With r²SCAN, we obtain for ZrTaB4 (P6/mmm) a shear modulus of 229 GPa and a Young's modulus of 539 GPa.

With r²SCAN, we obtain for LaPdGe$_3$ (I4mm) a density of 7.58 g/cm³, an energy above competing phases of 2 meV/atom, a cohesive energy of 4.64 eV/atom and a states at Fermi level of 0.23 per eV per atom.

Calculations on KTaS$_3$ (Cmc2$_1$) with HSE06 yield a calculated band gap of 1.0 eV.

Calculations on ThCr2Si2-type LaNi$_2$As$_2$ with GGA-PBE yield a net magnetic moment of 0.0 μB per atom.

With r²SCAN, we obtain for ReCoNi$_4$ (P$\bar{6}$) a density of 11.92 g/cm³, a cohesive energy of 5.08 eV/atom and a states at Fermi level of 0.89 per eV per atom.

With r²SCAN, we obtain for LiAuF$_6$ (P6$_3$/m) a net magnetic moment of 0.0 μB per atom.

With r²SCAN, we obtain for TmLu3C2O2 (R-3m) (remark: 4f moments left out) a net magnetic moment of 0.0 μB per atom.

With HSE06, we obtain for CsTlO$_2$ (P4$_1$2$_1$2) a calculated least direct gap of 2.52 eV.